## BaSrOS in P4/mmm
MACE-MPA-0+D3(BJ) (machine-learned potential) results
lowest optical phonon frequency at Γ (imaginary shown as negative): -162.4 cm-1

## ZrHfO4 in P21
r2SCAN meta-GGA results
electron band mass: 1.45 mₑ

## ordered Mg0.5Zn0.5O in Pmc21, lattice parameters set to CdZnO2 values
SevenNet-l3i5 (machine-learned potential) results
bulk elastic modulus: 54 GPa

## PbSiC2 in P3m1, -1% biaxial strain in the (10-10) plane
PET-OMat-S (machine-learned potential) results
strain energy E_s: 2.961 meV per atom
avg. in-plane stress (+ = tension): -3.369 GPa

## In4TeSeS2, sheet, -1% uniaxial strain in its plane, at right angles to a shortest lattice vector
HSE06@PBE results
remark: doubtful
VBM depth below vacuum: 6.34 eV

## PdTe2 (palladium ditelluride) in Pa-3
DFT (PBEsol) results
Hill shear modulus: 29.34 GPa
polycrystalline Young's modulus (Hill): 79.47 GPa
elastic tensor component C11: 131.2 GPa
elastic tensor component C12: 70.57 GPa
elastic tensor component C44: 28.70 GPa
Poisson's ratio (Voigt–Reuss–Hill average): 0.354

## HfTi2TaSi8 in Pm
DFT-LDA results
remark: doubtful: it includes the strain energy of another functional's geometry
E_f: -0.58 eV per atom

## Cr3MnS4 in P2/m
DFT (PBEsol) results
remark: not the ground state
magnetization M: 1.27 μB per atom